Simulation summary

## O vacancy plus added H and F near the interface between amorphous Al2O3 and the amorphous SiO2 beneath it, 1.2 Å deep in a-Al2O3, measured from interface 1
TASK results
remark: one site in one model; shallow levels aren't counted; includes a wider rearrangement of the stack
most stable defect charge state with the Fermi energy at the amorphous Al2O3 valence-band edge: 2 e
stable charge state with the Fermi level at the conduction band minimum of a-Al2O3: 0.00 e